Calculated properties

crystal & symmetry & theory & result \\
\hline
ScCoIr & Imma & DFT (r2SCAN) & magnitude of the spin contribution to the scandium magnetic moment in the presence of SOC 0.15 μB; magnitude of the spin contribution to the cobalt magnetic moment in the presence of SOC 1.83 μB; magnitude of the spin contribution to the iridium magnetic moment in the presence of SOC 0.29 μB; total spin moment M_spin with spin–orbit coupling (SOC) 1.78 μB per formula unit \\
Cs₂Ce₂PuS₆ & C2/m, no. 12 & r2SCAN+rVV10 & magnitude of the spin contribution to the cerium magnetic moment in the presence of SOC 0.66 μB; magnitude of the spin contribution to the plutonium magnetic moment in the presence of SOC 4.36 μB; total spin moment M_spin with spin–orbit coupling (SOC) 5.82 μB per formula unit \\
In₃NpCl₇ & Cm, no. 8 & r2SCAN+U & magnitude of the spin contribution to the neptunium magnetic moment in the presence of SOC 2.76 μB; total spin moment M_spin with spin–orbit coupling (SOC) 2.87 μB per formula unit \\
URuSb₂ & P4/nmm, no. 129 & DFT (r2SCAN) & magnitude of the spin contribution to the uranium magnetic moment in the presence of SOC 2.11 μB \\